First-principles data

* ordered In3Se0.75S0.25 (R-3m): PBEsol heat of formation -0.20 eV atom⁻¹
* CIn2OTi4 (P-3m1), N_C, 1 in 4: PBEsol+DMFT maximum PM-phase persistent d-shell moment 0.252 Bohr magnetons, largest instantaneous d-shell magnetic moment 1.632 Bohr magnetons
* GaRh2Sc4 (R-3m), (0001) surface plane, 21.8 Å film: vdW-DF3-opt1 (remark: doubtful: it includes the strain energy of another functional's geometry) specific surface energy 1.22 J/m2
* ordered AlP0.4Sb0.6 (I-4m2): SevenNet-l3i5 (machine-learned potential) mean atomic volume 26.3 Å³ per atom